First-principles data

Calculations on an O atom (bonded to 1 In, 1 Ga and 1 Zn; 2.74 Å from the defect) at an O vacancy holding one H (charge -1; as H on metal; the missing O was bonded to 1 In, 1 Ga and 1 Zn; nearest metals In at 1.9 Å, Ga at 2.1 Å, Zn at 2.1 Å, Ga at 2.8 Å and Ga at 3.2 Å) in amorphous InGaZnO4 with r²SCAN (remark: not checked against measurements; a learned potential made the glass; it may ionize in a larger cell; metals trap two of the electrons, and in HSE06 such forms are almost never as stable as charge +1; without the cell's charged background, about 0.2 eV higher per unit of positive charge; with the core hole its sign may differ) yield an initial-state O 1s binding energy relative to the average for oxygen in the defect-free film of -0.41 eV and an O 1s binding energy shift in the initial-state approximation, relative to the same atom without the defect of -0.05 eV.
Calculations on an ordered monolayer of the thiol C11H24OS (R-SH → RS* + ½ H2, R = 11-hydroxyundecyl) on clean W(110) with rev-vdW-DF2 (remark: this kind of calculation missed its lab check) yield a surface density that minimises the energy per adsorbed molecule (3.54, 4.04 and 4.72 compared) of 3.54 molecules/nm².